Computed values

With HSE06+BSE, we obtain for C$_{10}$H$_{16}$O$_{5}$ (#1) (at 2 GPa) a lowest direct exciton binding energy of 1.690 eV, a photon energy of the first optically allowed exciton resonance of 6.246 eV and a n at 589 nm including e–h interaction of 1.719. Calculations on PtRbCsCl$_{4}$Br$_{2}$ (#119) with DFT-PBEsol (remark: without LO-TO splitting) yield a highest-frequency Γ mode without LO–TO splitting of 326 cm-1. With DFT-r2SCAN, we obtain for Ba$_{2}$HfO$_{4}$ (barium hafnium oxide) (#139) a ΔE$_{f}$ of -3.5 eV/atom. With OFR2, we obtain for Ca2Co2O5 (P4/mmm) (remark: not the ground state; doubtful) a DOS near E$_{F}$ (about ±0.2 eV) of 0.887 states/eV per atom, a spin polarisation in the vicinity of the Fermi level of -72.48 % and a largest local spin magnetic moment μ$_{spin}$ of 1.174 μB. Calculations on Zn$_{2}$Sb$_{2}$O$_{7}$ (#12) with DFT-HSE06 yield a computed minimum direct band gap of 3.614 eV and a harmonic average of the effective mass of holes over crystal directions of 2.740 m_e. Calculations on Co3Cu (P63/mmc) with AM05 yield an atomic volume of 11 Å^3/atom. Calculations on Ga$_{2}$In$_{4}$Se$_{5}$S (#156) (-1.2% [1$\bar{1}$00] uniaxial strain) with HSE06+D3 (remark: doubtful: the cell may not be fully relaxed) yield a CBM effective mass of 0.16 m_e. With DFT (LDA), we obtain for intermetallic MnCu$_{14}$Sn (#123) a magnetization M of 0.3 μB/atom. With DFT-PBEsol, we obtain for a 2D sheet of MoReSe$_{4}$ (molybdenum rhenium selenide) a workfunction of 4.3 eV. Calculations on PbSnSeTe (#160) with HISS yield a computed band gap of 0.5 eV. Calculations on C$_{38}$H$_{22}$ (#14) (at 2 GPa) with r²SCAN+D4 yield a CBM effective mass of 2.67 m_e. Calculations on intermetallic VAu$_{4}$ (#12) ((001) in-plane biaxial strain of -0.8%) with DFT-r2SCAN yield an atomic volume of 17 Å^3/atom. With PET-OMat-S (machine-learned potential), we obtain for intermetallic LaPdCuZn (#160) (remark: without LO-TO splitting) a highest-frequency Γ mode without LO–TO splitting of 192 cm-1. With CAM-B3LYP, we obtain for ZrSn2S4Se2 (Cm) (+2.4% uniaxial strain along [010], other dimensions held) a computed minimum direct band gap of 4.328 eV. With PBEsol+D3(BJ), we obtain for BaHSeI (P63mc) (on the lattice of BaHSI) (remark: doubtful) a harmonic average of the effective mass of holes over crystal directions of 1.935 m_e. Calculations on MnTiCl6 (R-3) (+3.38% shear strain between [11-20] and [0001]) with PBEsol+DMFT yield a largest persistent d-electron local moment in the paramagnet of 4.849 μB and a maximum equal-time d-shell moment of 4.865 μB.